Computed values

| compound | space group | theory | superconducting gap parameter Δ [meV] | superconducting gap spread [%] | London penetration depth λ_L [nm] | ξ [nm] | γ (with electron-phonon mass enhancement) [mJ/(K² mol of formula units)] | spin-summed Fermi-level DOS [per eV per atom] |
|---|---|---|---|---|---|---|---|---|
| Ti6Ge5 | Ibam | DFT-r2SCAN | 1.2 | 38 | 130 | 15 | 48 | 1.03 |